DFT results

According to r²SCAN, Sc₂GeS₄(100) surface in #62 (S-terminated, with Ge beneath) has a surface energy of 0.4 J/m2.

According to r2SCAN+U, the (010) surface of ZnVP2O7 in P21/c (ending in Zn over V) has a surface energy of 1.0 J/m2.

According to r2SCAN+rVV10, the (10-1) surface of SrAg2SnSe2S2 in C2 (ending in SeS over Ag) has a surface energy of 0.4 J/m2.

According to r²SCAN, CuGaSnS₄(100) surface in #82 (terminated by a half layer of S, with a half layer of S and CuGaSn beneath) has a surface energy of 0.6 J/m2.

At the r²SCAN level, NaCaAlF₆(10-10) surface in #150 (F-terminated, with F, F and Ca beneath) shows a surface energy of 0.8 J/m2.

At the r²SCAN level, the (001) surface of LaRh in Cmcm (ending in LaRh over LaRh) shows a surface energy of 1.1 J/m2.

At the r²SCAN level, the (10-12) surface of LaCuO2 in P63/mmc (ending in half a plane of O over half a plane of O and CuO) shows a surface energy of 0.9 J/m2.

According to r2SCAN+rVV10, the (100) surface of Cs2AgCl3 in Pnma (ending in Cs over Cl) has a surface energy of 0.3 J/m2.

According to r²SCAN, Sc₄AsSe₄(101) surface in #87 (Se-terminated, with Sc beneath) has a surface energy of 0.6 J/m2.

At the r2SCAN+rVV10 level, C₂H₂F₃KO₄S(100) surface in #14 (F-terminated, with F and H beneath) shows a surface energy of 0.1 J/m2.

According to r2SCAN+rVV10, Ba₃GaS₄Br(011) surface in #62 (Br-terminated, with Ba beneath) has a surface energy of 0.5 J/m2.

According to r²SCAN, the (110) surface of B2 RhGa in Pm-3m (ending in RhGa over RhGa) has a surface energy of 1.3 J/m2.